Calculated properties

[r2SCAN+rVV10] Ti2Ir (space group I4/mmm): E_form = -0.80 eV/atom
[SevenNet-l3i5 (machine-learned potential)] L12 TiPd3, -1% biaxial strain in the (001) plane: E_strain = 2.004 meV atom⁻¹, average of the two in-plane principal stresses (tension taken as positive) = -2.158 GPa
[DFT (PBEsol)] ZnCd4S4Te (space group I-4): average electron effective mass = 0.10 mₑ
[optPBE-vdW] EuOH (space group R-3m), -4.5% biaxial strain in the (0001) plane: magnetic moment per atom = 2.00 Bohr magnetons per atom
[DD-RSH-CAM] BeCd4Se3Te2 (space group Imm2), at 1 GPa: calculated smallest valence-to-conduction band gap at the same k-point = 1.752 eV
[MACE-MPA-0 (machine-learned potential)] PtIn2 (space group Fm-3m), +0.75% uniaxial strain along [110]: E_strain = 0.313 meV atom⁻¹, stress along the uniaxial loading direction (positive for tension) = 0.594 GPa
[hybrid DFT (HSE06)] CsCaIrH6 (space group F-43m) (remark: doubtful: it includes the strain energy of another functional's geometry): E_form = -0.45 eV/atom
[DFT-LDA] MgAgCu2 (space group P4/mmm), on the lattice of MgRhCu2: near-Fermi-level density of states (DOS, window half-width ≈ 0.2 eV) = 0.278 states/eV per atom, avg. Fermi velocity v_F = 10.31 10⁵ m/s
[DFT (PBEsol)] SrCaAuSb (space group F-43m) (remark: without LO-TO splitting): highest optical phonon frequency at Γ = 153 cm⁻¹
[mBJ] In4AsSb3 (space group Pmm2), -2% biaxial strain in the (001) plane: calculated energy gap = 0.18 eV
[SCAN+rVV10] monoclinic Ga2S3 (space group Cc), +2.4% biaxial strain in the (001) plane: E_strain = 6.748 meV atom⁻¹, average of the two in-plane principal stresses (tension taken as positive) = 1.753 GPa
[rev-vdW-DF2] Cs4SnPbSb4 (space group I222): cell volume per atom = 47.5 Å³ per atom
[r2SCAN+SOC] YTlSnI6 (space group P312): calculated energy gap = 2.56 eV
[PET-OMat-S (machine-learned potential)] PtNi2Ge3 (space group P4/mmm) (remark: without LO-TO splitting): highest optical phonon frequency at Γ = 184 cm⁻¹
[DFT (PBEsol)] HfW2AlN4 (space group P3m1) (remark: without LO-TO splitting): highest optical phonon frequency at Γ = 753 cm⁻¹
[HSE12] LaYBi2 (space group R-3m), +1% biaxial strain in the (10-10) plane: near-Fermi-level density of states (DOS, window half-width ≈ 0.2 eV) = 0.079 states/eV per atom, E_strain = 2.110 meV atom⁻¹, average of the two in-plane principal stresses (tension taken as positive) = 0.984 GPa
[PET-OMAD-S (machine-learned potential)] Cd4SSe3 (space group Pmn21): cell volume per atom = 27.3 Å³ per atom
[r2SCAN+rVV10] BaIrAsO6 (space group P312) (remark: doubtful): average electron effective mass = 3.71 mₑ
[PET-OMAD-S (machine-learned potential)] ScTiSnN (space group P-3m1) (remark: without LO-TO splitting): highest optical phonon frequency at Γ = 540 cm⁻¹
[DFT (PBEsol)] YMn2Ga2C (space group P4/mmm), -3% uniaxial strain along [100], other dimensions held: lowest zone-centre optic mode frequency (negative when imaginary) = 142.8 cm⁻¹
[DFT (PBEsol)] InAl3Sb4 (space group Pmm2): lowest zone-centre optic mode frequency (negative when imaginary) = 43.31 cm⁻¹
[DFT (r2SCAN)] CsKAuBi (space group Ama2): average electron effective mass = 0.23 mₑ
[SevenNet-l3i5 (machine-learned potential)] Cd4MgSe5 (space group R-3m): C44 = 26.99 GPa, Hill-averaged Poisson ratio = 0.312, polycrystalline longitudinal elastic wave velocity v_l = 4.029 km s⁻¹, isotropic aggregate V_S = 2.107 km s⁻¹, Debye temperature Θ_D from the average sound velocity = 245.9 K
[DFT (r2SCAN)] Ta2Mo (space group Cmcm): near-Fermi-level density of states (DOS, window half-width ≈ 0.2 eV) = 0.774 states/eV per atom
[WC] Er3InO (space group Pm-3m), on the lattice of Sc3InO: magnetic moment per atom = 1.48 Bohr magnetons per atom
[WC] Ti3Nb3W2Al4 (space group I4/mmm): near-Fermi-level density of states (DOS, window half-width ≈ 0.4 eV) = 0.789 states/eV per atom
[hybrid DFT (HSE06)] Sc3Y2GaN6 (space group P3m1), on the lattice of Sc3In2GaN6: calculated smallest valence-to-conduction band gap at the same k-point = 3.583 eV
[HISS] TiV2S4Se2 (space group P-3m1): magnetic moment per atom = 0.26 Bohr magnetons per atom
[rMGGAC] NaLi3O2 (space group P-4m2): average electron effective mass = 0.65 mₑ
[PET-OMAD-S (machine-learned potential)] CuZn2Si (space group Pmm2) (remark: without LO-TO splitting): highest optical phonon frequency at Γ = 256 cm⁻¹
[DFT (r2SCAN)] Ca2PtIn (space group P4/mmm) (remark: without LO-TO splitting): highest optical phonon frequency at Γ = 228 cm⁻¹
[DFT (PBEsol)] Ag2CdSiSe2Te2 (space group C2) (remark: without LO-TO splitting): highest optical phonon frequency at Γ = 385 cm⁻¹